Q: What does DFT-r2SCAN give for ZnVC (P3m1)?
A: The net moment is 0.0 μB per atom.

Task: estimate the r2SCAN+rVV10 result for P2O2Te (Cmce).
Answer: net moment 0.0 μB per atom

Task: estimate the r2SCAN+U result for ReFeO4 (P21212).
Answer: net moment 0.0 μB per atom

Task: estimate the DFT-r2SCAN result for In2Ge (P21/m).
Answer: net moment 0.0 μB per atom